{"compound": "Hf2ZrCaO7", "space_group": "C2, no. 5", "method": "HSE06", "remark": "doubtful: it includes the strain energy of another functional's geometry", "ΔE_f [eV/atom]": -3.4}
{"compound": "V6CN5", "space_group": "Amm2, no. 38", "method": "PET-MAD-S 1.6 (machine-learned potential)", "compression modulus [GPa]": 271}
{"compound": "Pb5SrS6", "space_group": "C2/m, no. 12", "system": "at 1.5 GPa", "method": "HSE06", "frequency of the lowest Γ-point optical mode (negative values denote imaginary frequencies) [cm^-1]": 48.77}
{"compound": "AlNi2Pd", "space_group": "P4/mmm, no. 123", "system": "at 5 GPa", "method": "v2-sregTM", "DOS within ~0.2 eV of E_F [states/eV per atom]": 0.660, "mean Fermi speed [10⁵ m/s]": 3.084, "spin polarization near the Fermi level [%]": -61.37, "maximum local spin moment [μ_B]": 0.377}
{"compound": "PtZnO3", "space_group": "R3c, no. 161", "method": "MACE-MPA-0 (machine-learned potential)", "volume [Å³ per atom]": 11}
{"compound": "CaRbSbI6", "space_group": "P312, no. 149", "method": "SG4", "VRH shear modulus G [GPa]": 2.78, "E_Hill [GPa]": 7.40, "elastic stiffness constant C11 [GPa]": 15.47, "elastic stiffness constant C12 [GPa]": 8.31, "elastic stiffness constant C13 [GPa]": 5.47}
{"compound": "ZnMgTe2", "space_group": "Pmc21, no. 26", "system": "+2.4% biaxial strain in the (100) plane", "method": "PBEsol", "remark": "without LO-TO splitting", "top zone-centre optical mode [cm^-1]": 249}
{"compound": "Al4GaInP2As4", "space_group": "Cm, no. 8", "system": "+1% biaxial strain in the (100) plane", "method": "HSE06", "theoretical energy band gap [eV]": 2.1}
{"compound": "Ta3Mo2Co", "space_group": "P4/mmm", "method": "WC", "remark": "doubtful: it includes the strain energy of another functional's geometry", "ΔE_f [eV/atom]": -0.1}
{"compound": "SnGe", "space_group": "P-3m1", "system": "-0.8% biaxial strain in the (0001) plane", "method": "r2SCAN", "DOS within ~0.2 eV of E_F [states/eV per atom]": 0.197, "mean Fermi speed [10⁵ m/s]": 4.633, "ΔE vs. the undeformed cell [meV/atom]": 1.319, "half-trace of the in-plane stress tensor (compression negative) [GPa]": -0.822}
{"compound": "Zn4Si", "space_group": "I-42m, no. 121", "method": "PBEsol", "DOS within ~0.2 eV of E_F [states/eV per atom]": 0.307, "unscreened plasma energy averaged over polarisation directions [eV]": 7.266, "free-carrier plasma energy in the ab plane [eV]": 7.226, "bare c-axis plasma frequency ω_p,c [eV]": 7.344, "direction-averaged ρλ [10⁻¹⁶ Ω m²]": 10.23, "in-plane ρλ product [10⁻¹⁶ Ω m²]": 10.51}
{"compound": "Al5Co2Ru3", "space_group": "P4/mmm, no. 123", "method": "HISS", "theoretical energy band gap [eV]": 0.0}